Computed values

Ag1 Al1 Ba1 Ge2 [I4̄m2, #119]; r2SCAN; mean atomic volume 22.6 Å³ per atom
Pb6 S1 Se1 Te4 [P1, #1], Al_Pb defect (next to 2 S and 4 Te), 1 out of 18; PBEsol (remark: doubtful); substitutional energy 0.07 eV
ordered KLiSe₀.₅Te₀.₅ [P4mm, #99], Va_Se[0] defect, 48-atom supercell, elemental reference states; r2SCAN; ΔEf 4.95 eV
ordered Cd₀.₇₅Zn₀.₂₅S₀.₇₅Se₀.₂₅ [Cm, #8], (010)-oriented surface, 10.2 Å slab; HLE16; electron affinity χ 4.54 eV
Pb5 S4 Se2 Sn1 [P3̄m1, #164]; HSE06; theoretical Eg^dir 0.637 eV
Al7 Cu1 Pt4 [R3m, #160], Va_Pt[0] defect (site 3 of 4), 48 atoms/cell; BEEF-vdW; N(E) within ~0.4 eV of EF 0.384 states/eV per atom
CaRhGa3 [I4mm], (100) surface, 10.5 Å film; PBEsol; N(E) within ~0.2 eV of EF 0.520 states/eV per atom
Hf3 Te1 [P1, #1], Se_Te defect, 1 out of 8; PBEsol; substitutional energy -0.80 eV
TeBr4 [P-1], neutral Te vacancy, 30-atom cell, Br-rich; PBEsol+D3(BJ) (remark: doubtful: it includes the strain energy of another functional's geometry); ΔEf -0.78 eV
Li2 Mg1 S4 Zr1 [P2/m, #10]; PBEsol; density ρ 3.083 g/cc; nearest-neighbor distance averaged over all atoms 2.560 Å; lattice parameter a 6.313 Å; b-axis lattice constant 3.664 Å; lattice parameter c 6.350 Å; β angle of the conventional unit cell 109.1 degrees
Mg4 Sr1 [I4/m, #87], (110)-oriented surface, 10.2 Å slab; PBEsol; WF 3.69 eV
AsP3 [R3], neutral As interstitial, 36-atom cell; LDA; theoretical E_LUMO − E_HOMO 0.000 eV
W4B3 [C2/m], (110) surface, 11.8 Å film; MS0 (remark: doubtful: it includes the strain energy of another functional's geometry); specific surface energy 3.73 J/m^2
Cr4 Fe5 [I4/mmm, #139]; PBEsol; N(E) within ~0.2 eV of EF 0.926 states/eV per atom; spin polarisation near the Fermi level 15.05 %; polycrystalline shear modulus in the Voigt-Reuss-Hill approximation 111.8 GPa; VRH Young's modulus 290.2 GPa; C11 358.8 GPa; C12 175.2 GPa
Cu3Sn, (0001) film, about 8 Å thick, with Sb for the outermost Sn; r2SCAN; N(E) within ~0.2 eV of EF 0.350 states/eV per atom
cubic copper chromite, Hᵢ[0] defect, 28 atoms/cell; r2SCAN; greatest distance moved by any host atom 0.771 Å
Cu1 Sr2 [I4/mmm, #139], (100)-oriented surface, 9.5 Å slab; PBEsol; specific surface energy 0.67 J/m^2
Ti2NbAl9 [C2/m]; LDA; N(E) within ~0.4 eV of EF 0.363 states/eV per atom
GaAl3P3Bi [R3m]; HSE06; polycrystalline shear modulus in the Voigt-Reuss-Hill approximation 43.62 GPa; VRH Young's modulus 109.6 GPa; C11 139.8 GPa; C12 45.60 GPa; C13 38.82 GPa; C33 148.1 GPa
Ge2 Ni1 Y2 [C2/m, #12]; r2SCAN (remark: doubtful: it includes the strain energy of another functional's geometry); enthalpy of formation -0.90 eV/atom
Ni1 Pt1 Rh2 [P4/mmm, #123], Pd_Ni defect, 1 out of 8; r2SCAN; N(E) within ~0.4 eV of EF 1.155 states/eV per atom; spin polarisation near the Fermi level -31.36 %; total magnetization of the cell 17.64 Bohr magnetons; largest on-site spin moment 1.053 Bohr magnetons
Ga2 Hg1 Se2, slab model of the (010) surface, approximately 9 Å in thickness, {11-20}-oriented in the parent hexagonal frame, tellurium in place of the outermost selenium; sX-LDA; electron affinity χ 4.24 eV
SrNiCuGa [R3m], Zn substituting for Cu, 1 in 8; PBEsol (remark: doubtful); substitutional energy -0.17 eV
AuSnBi [F-43m], neutral Bi-on-Sn antisite, 24-atom cell, from the pure elements; PBEsol; ΔEf 0.08 eV
In1 Nb1 O3, Va_In[0] defect in a sheet, 30 atoms/cell; MS0; ionization potential 5.69 eV
ordered Sn₀.₂₅Ge₀.₇₅Se₀.₁₂₅Te₀.₈₇₅ [P1, #1], Snᵢ[0] defect, 32-atom supercell, elemental reference states; PBEsol; ΔEf 1.93 eV
Al1 As1 Ga3 N3 [Pm, #6], In_Ga defect (site 4 of 6), 1 out of 12; HSE06; substitutional energy 0.28 eV
Al1 La2 Pt4 Si3 [C222, #21], Pb_Si defect (4-fold site), 1 out of 9; MACE-MPA-0 (machine-learned potential); substitutional energy 1.49 eV
Al₂O₃ (aluminum oxide) [Pm, #6], F_O defect (site 8 of 9), 1 out of 18; r2SCAN; lattice parameter a 7.525 Å; b-axis lattice constant 2.976 Å; lattice parameter c 7.874 Å; average distance from the dopant site to its 3 nearest neighbors 2.023 Å; volume change per atom 6.026 %
Au1 K1 Rb1 Sb1 [Amm2, #38], Pb_Au defect, 1 out of 8; HSE06; theoretical widest band gap in the vicinity of the Fermi level 0.684 eV; theoretical E_LUMO − E_HOMO 0.684 eV; total magnetization of the cell 1 Bohr magnetons; largest on-site spin moment 0.256 Bohr magnetons
ZrNbMo2Cr4C4 [I4mm]; r2SCAN+rVV10; theoretical energy band gap 0.00 eV
As2 Ba1 O8 Ti1 [P3̄, #147], P_As defect, 1 out of 6; r2SCAN; lattice parameter a 5.079 Å; lattice parameter c 7.652 Å; average distance from the dopant site to its 4 nearest neighbors 1.539 Å; volume change per atom -0.978 %